First-principles data

When GST225 (P1) (ordered, space group P1, 50% unlike pairs) is calculated with DFT-PBE, the energy relative to the Cm order is -3.269 meV/atom.
When GaAl2Sb3 (Cc) is calculated with SCAN (remark: doubtful: it includes the strain energy of another functional's geometry), the energy relative to the Cm order is 0.188 meV/atom.
When GaAlAs2 (Cm) is calculated with DFT-PBEsol (remark: doubtful: it relaxed to a cell whose proportions differ from the given one's by over 8%), the energy relative to the Cm order is -0.468 meV/atom.
We ran DFT (LDA) on W2Se3S (Pm) (remark: doubtful: it includes the strain energy of another functional's geometry) and found that its energy relative to the Cm order is 1.704 meV/atom.
We ran DFT (r2SCAN) on AlGaInSb3 (P1) (ordered, space group P1, 62% unlike pairs) (remark: doubtful: it includes the strain energy of another functional's geometry) and found that its energy relative to the Cm order is 0.263 meV/atom.
When Al2PAs (Pm) is calculated with HSEsol (remark: doubtful: it includes the strain energy of another functional's geometry), the energy relative to the Cm order is 2.131 meV/atom.
We ran PBEsol+D3(BJ) on ordered MgBr0.5Cl1.5 (C2/m) (remark: doubtful: it includes the strain energy of another functional's geometry) and found that its energy relative to the Cm order is 1.460 meV/atom.
When CdMgO4Zn2 (P1) (ordered, space group P1, 60% unlike pairs) is calculated with PBEsol+D3 (remark: doubtful: it includes the strain energy of another functional's geometry), the energy relative to the Cm order is -10.20 meV/atom.